| crystal | space group | theory | remark | net moment [μB per atom] |
|---|---|---|---|---|
| Na₃LiFe₄O₈ | P4₃32 | r2SCAN | the magnetic order is undecided | 0.00 |
| Ti₂O₃F₂ | Pbam | r2SCAN+rVV10 | - | 0.00 |
| GdY₂AuO₄ | P4/mmm | PBE | - | 0.87 |
| Ce₄Ni₁₅Al₅ | Cmmm | r2SCAN | the magnetic order is undecided | 0.07 |
| La₃Mn₂Ta₂O₁₂ | P1 | PBE | - | 0.01 |
| Pb₄O₃I₂ | C222 | PBE | - | 0.00 |
| LiBH4 | P42/nmc | r2SCAN+rVV10 | - | 0.00 |
| Ca₃In | Fm3̄m | PBE | - | 0.00 |
| CsAgCd₂P₂ | C2/m | r2SCAN+rVV10 | - | 0.00 |
| KAuTe₂ | P4/mbm | r2SCAN | - | 0.00 |
| LiPdP | P3̄m1 | r2SCAN | - | 0.00 |
| NiAs-type titanium(II) selenide | P6₃/mmc | PBE | - | 0.00 |